rhombohedral OZr3 (No. 155), C interstitial defect (C(i)) / r2SCAN / binding energy E_b of one inserted C atom: 1.78 eV / partial atomic volume of a single added C atom: 3.2 Å^3 / C-induced change in net cell magnetic moment (one atom added): 0.00 μB
L10 CoPt (No. 123), C interstitial defect (C(i)) / r2SCAN / binding energy E_b of one inserted C atom: -1.64 eV / partial atomic volume of a single added C atom: 6.1 Å^3 / C-induced change in net cell magnetic moment (one atom added): -1.04 μB
tetragonal HfPd6Sn (No. 123), C interstitial defect (C(i)) / r2SCAN / binding energy E_b of one inserted C atom: -2.69 eV / partial atomic volume of a single added C atom: 9.7 Å^3 / C-induced change in net cell magnetic moment (one atom added): 0.00 μB
HfNb5C6 (C2/m), interstitial C / r2SCAN / binding energy E_b of one inserted C atom: -4.51 eV / partial atomic volume of a single added C atom: 8.2 Å^3 / C-induced change in net cell magnetic moment (one atom added): 0.00 μB